DFT results

[DFT-HSE06] InPdSr (#189), (10-10) face, 13.0-Å-thick slab (remark: doubtful: it includes the strain energy of another functional's geometry): surface energy per unit area = 0.74 J m-2
[DFT-PBEsol] AsNaS2 (#15), (001) face, 5.5-Å-thick slab: surface energy per unit area = 0.18 J m-2
[r²SCAN+rVV10] CaGa2Ni (#63), (001) face, 10.3-Å-thick slab: surface energy per unit area = 1.44 J m-2
[r²SCAN+rVV10] Al3RuSc3Sn2 (#189), (10-10) face, 6.0-Å-thick slab: surface energy per unit area = 1.38 J m-2